DFT results

Crystal & Space group & System & Theory & Remark & Lowest resonance frequency in phonon scattering from the phase shifts, including broad resonances [THz] \\
\hline
diamond cubic silicon & - & F interstitial defect (F_i), charge -1 & PBEsol (partly with r2SCAN force constants) + T-matrix & not checked against measurements & 2.7 \\
4H-silicon carbide & P6_3mc & substitutional Zr on the C site (Zr_C), 4H polytype, quasi-cubic (k) C site, charge +1, 1 unpaired electron, Zr relaxed off the site & PBEsol (partly with r2SCAN force constants) + T-matrix & not checked against measurements; the defect's scattering is probably a little low; a charged defect's resonance can depend on the cell's size; leaves out scattering by the defect's spin or reorientation; from a small supercell, whose images affect the defect strongly & 4.2 \\
zincblende gallium arsenide & F-43m & substitutional K on the Ga site (K_Ga), charge -2, K relaxed off the site & r2SCAN + T-matrix & not checked against measurements; the defect's scattering is probably a little low; a charged defect's resonance can depend on the cell's size; rough, as an atom is too loosely held to be harmonic & 1.2 \\
zincblende Ge0.5Si0.5 & - & substitutional Cr on the Ge site (Cr_Ge), ordered model, neutral, 2 unpaired electrons & HSE06 (partly with r2SCAN force constants) + T-matrix & not checked against measurements; leaves out scattering by the defect's spin or reorientation; from a small supercell, whose images affect the defect strongly; the real, disordered material conducts heat much less well & 2.5 \\